Calculated properties

crystal	case	method	remark	result
a single Mo adatom on Ru(0001) with a quarter monolayer of C	-	r2SCAN+rVV10	the added element's arrangement is assumed	shortest adatom–C bond length at the global-minimum site 2.01 Å; adatom height at the lowest-energy site, relative to the outermost atom of the clean surface 0.80 Å; Bader charge in the most favourable adsorption site 0.83 e; adatom local spin magnetic moment, magnitude, by Hirshfeld analysis at the energetically most favorable site 0.00 μB
gas-phase dissociative electron attachment e⁻ + AlH(OSiMe3) → AlH + OSiMe3⁻	-	PBE0-D3(BJ)//ωB97X-D3(BJ)	not checked against measurements	Eth (thermochemical, 0 K) 1.52 eV
Cl-doped Janus 2H-WSSe monolayer, Cl on the S sublattice, free-standing	-	dielectric-dependent range-separated hybrid r2SCAN	-	favored charge state with the Fermi energy at the gap centre 1 e; q_max (stable charge states) 1 e; lower end of the range of stable charges -1 e
gaseous SnCpMe3	name: (cyclopentadienyl)trimethyltin	ωB97M-V//ωB97X-D3(BJ)	-	energy change of the cation on relaxation from the neutral geometry -0.48 eV